Computed values

orthorhombic Cd2HgS2Se (Imm2) by Stillinger-Weber (force field) → bulk modulus 59 GPa
trigonal intermetallic V2W (P-3m1), (10-10) surface plane, 3.7-Å-thick slab by DFT-HSE06 → work function 4.25 eV
triclinic intermetallic Pt7Ni4 (P-1), (100) surface plane, 13.6-Å-thick slab by DFT-PBEsol → mean distance to the nearest neighbour 2.572 Å, distance between the film's outermost nuclei 12.74 Å, shortest distance between two atoms 2.488 Å
Ta5Nb4 (Fmmm) by r2SCAN+D3(BJ) → density of states within about 0.4 eV of the Fermi level 1.270 states/eV per atom